According to r2SCAN+rVV10, intermetallic LuPdAl (P-62m) has a formation enthalpy of -0.91 eV atom⁻¹. At the DFT (LDA) level, ordered ZrS0.5Se1.5 (Pmn21) (remark: doubtful: it includes the strain energy of another functional's geometry) shows a formation enthalpy of -1.41 eV atom⁻¹.